Simulation summary

hybrid DFT (HSE06) predicts that C substituting for N neighboring C substituting for N in cubic boron nitride (BN) [F-43m] (charge +1, spin 1/2, about C2v symmetry, nucleus: B with 3 N at 1.56 to 1.57 Å and 1 C at 1.57 Å, 1.57 Å from the atom with the most spin, mean of 4 alike) (remark: in a test radical the isotropic part was over 25% off the all-electron value) has an isotropic ¹¹B hyperfine coupling a of -7.69 MHz and an axial ¹¹B hyperfine coupling b (A∥ = a + 2b) of 1.14 MHz.